Calculated properties

| Compound | Space group | Case | Functional | Remark | Result |
|---|---|---|---|---|---|
| alpha-quartz SiO2 | No. 154 | O self-interstitial, total spin moment of 1 μB in the -1 charge state and 0 μB in the -2 charge state, with a metastable structure in the -2 charge state | HSE06 | such values missed their lab check | emission bandwidth at 0 K for hole capture by a center of charge -2 0.62 eV |
| β-Si3N4(0001) with surface group densities of 6.0 nm⁻² (OH) and 6.0 nm⁻² (NH) | - | reaction O-H* + HfCp(NMe2)3 → O-Hf(C5H5)(NMe2)2* + HNMe2 (HfCp(NMe2)3 = (cyclopentadienyl)tris(dimethylamido)hafnium), cell footprint 1.50 nm², gas pressure set to 10 Pa | transition-state theory on r2SCAN+rVV10 | this method missed its lab check on sticking probabilities; an upper limit; no saddle was found; the slab has a lower form | log10 of the reactive sticking probability at 250 °C 0.0 |
| monoclinic HfO2 | P21/c | interstitial Ir, net spin 1 μB at charge 0 and 0 μB at charge -1, in a metastable form at charge -1 | r2SCAN | one charge is never the lowest (negative U); such values missed their lab check | E_rel (q = 0, from the q = -1 geometry) 1.25 eV; S_HR in charge state 0, from the geometry of charge state -1 43; ħΩ (charge 0, 0/-1 configuration coordinate) 25 meV; E_rel (q = -1, from the q = 0 geometry) 1.27 eV; S_HR in charge state -1, from the geometry of charge state 0 40; ħΩ (charge -1, 0/-1 configuration coordinate) 27 meV |
| the gas-phase dissociation HfCp2Me2 → HfCpMe2 + Cp | - | - | ωB97M-V//ωB97X-D3(BJ) | not checked against measurements | D_0 4.53 eV |
| Zn at the Σ13 (431)[-111] STGB in bcc Mo | - | solute at its minimum-energy site, area per solute 1.01 nm² | r2SCAN | - | nearest Mo neighbour distance from the Zn solute 2.52 Å; net Bader charge of the Zn solute -0.40 e; site volume of the Zn solute from Voronoi tessellation 15.5 Å3 |
| graphite(0001) | - | one impact of a neutral 14 eV Ar atom, incident at 45° from the normal, on a line that passes 1.90 Å from C at the top and 1.47 Å from C at the top, slab at 0 K, depths below the host's highest atom, negative above it | r2SCAN molecular dynamics | one trajectory, not a mean | E_k(projectile) at t = 46.1 fs 5.79 eV; E_k(projectile) at t = 58.3 fs 6.13 eV; E_k(projectile) at t = 70.2 fs 6.26 eV; E_k(projectile) at t = 82 fs 6.31 eV; E_k(projectile) at t = 93.7 fs 6.34 eV; E_k(projectile) at t = 105.5 fs 6.34 eV |
| amorphous MoO3 with 4.1 OH per nm² (a model of molybdenum's native oxide) | - | reaction MoCl5 → MoCl4* + Cl*, 1.46 nm² cell, gas at 10 Pa | transition-state theory on r2SCAN+rVV10 | this method missed its lab check on sticking probabilities; an upper limit; from a constrained structure, not a true saddle; one patch of a glass that a learned potential made; with estimated vibrations | log10(ν / s⁻¹) of the reaction out of the adsorbed state at 250 °C 12.9; decadic logarithm of the rate coefficient in s⁻¹ for reaction out of the adsorbed state at 250 °C 8.8 |
| gas-phase dissociative electron attachment e⁻ + GaH(NMe2) → GaH⁻ + NMe2 | - | - | B2GP-PLYP-D3(BJ)//ωB97X-D3(BJ) | not checked against measurements | thermodynamic energy threshold E_thr at 0 K 1.67 eV |
| Ag adatom on a free-standing 1T-ZrS2 monolayer containing a single top-layer S vacancy | - | adsorption from the upper side, relaxed | r2SCAN+rVV10 | - | electrons lost by Ag according to Bader charge analysis -0.34 e; r_min(Ag–Zr) 2.94 Å |
| GaAs | No. 216 | N replacing As at the coherent twin interface with (111) twin plane, ortho-twin, in the 0 charge state | PBEsol on rescaled r2SCAN geometries (VASP) | not checked against measurements | E_seg at the site nearest the fault plane, negative for binding 0.004 eV; minimum segregation energy among sites near the fault, negative if attractive 0.004 eV |
| monoclinic (P21/c) HfO2 with Gd on 12.5% of the cation sites, Ge on 6.25% of the cation sites and compensating vacancies on 3.12% of the O sites | - | stress-free, one quasi-random Hf26Gd4Ge2O62 cell | LDA | not checked against measurements; a more distorted form of the stress-free monoclinic phase is lower | smallest of the three pseudocubic lattice parameters 5.094 Å; intermediate pseudocubic lattice parameter 5.122 Å; largest of the three pseudocubic cell lengths 5.288 Å |
| O-site Cl dopant in a-InGaZnO4 (270 K/ps quench) | - | site: O, original first shell: 3 Zn at 1.89/1.95/2.10 Å + 1 In at 2.17 Å | HISS | a learned potential made the glass; not checked against measurements; one site in one model; includes a lasting rearrangement of the glass | ΔE for filling V_O with ½Cl2 (q = 0 → +1, E_F = E_CBM, negative if favorable) -2.62 eV; ΔE for filling V_O with ½Cl2 (q = +2 → +1, E_F = E_CBM, negative if favorable) -3.71 eV |
| GaN | - | Sb-on-N substitution, charge +1, spin 1/2, about C1 symmetry, nucleus: Ga with 3 N at 1.92 to 1.94 Å and 1 Sb at 2.41 Å, 2.41 Å from the atom with the most spin | PBEsol on HSE06 geometries | - | nuclear quadrupole coupling constant (NQCC) of gallium-69 17.4 MHz; atomic spin population (Voronoi partitioning) 0.020 electrons |
| ordered Hf0.5Zr0.5O2 | No. 7 | Zn-on-Hf substitution, alloy with ordered site occupancies, energetically preferred defect structure taken separately for each charge | HSE06 | not checked against measurements | lowest eigenvalue of the elastic dipole tensor in charge state -2, with the Fermi level at the VBM (positive for lattice expansion) 0.2 eV; intermediate principal value of the force dipole tensor (elastic dipole, positive for dilation of the crystal) in the -2 charge state, E_F at the valence band top 5.7 eV; largest principal value of the elastic dipole tensor in charge state -2 with the Fermi level at the VBM (positive for lattice expansion) 7.8 eV |
| Si–Si hydrolysis of Si(SiH3)F2-SiH3 (silicon cluster model, aqueous, HF-assisted) | - | 3 extra explicit H2O, [etchant] = 1 M, associative pathway | LC-ωPBE-D3(BJ)/SMD//B3LYP-D4 | this method missed its lab check; the change with temperature is unreliable | log10(k_Eyring/s⁻¹) per bond at 80 °C with 1 mol/L etchant -5.0 |
| the reaction AlH* → Al* + H* on Rh(111) | - | - | optB88-vdW//rev-vdW-DF2 | this method puts whole depositions too far uphill | reaction energy relative to isolated adsorbed species, without coadsorbate interactions -0.10 eV |